Simulation summary

| Formula | Symmetry | Theory | Result |
|---|---|---|---|
| NaLi(N3)2 | P3m1 | r2SCAN | density ρ 1.71 g/cm3; atomisation energy per atom 4.03 eV/atom |
| Hf$_7$Zn | Fmm2, no. 42 | r2SCAN | density ρ 12.81 g/cm3; decomposition energy ΔE$_d$ (compound minus competing phases) 73 meV/atom; atomisation energy per atom 5.75 eV/atom; electronic DOS g(E$_F$) 0.68 per eV per atom |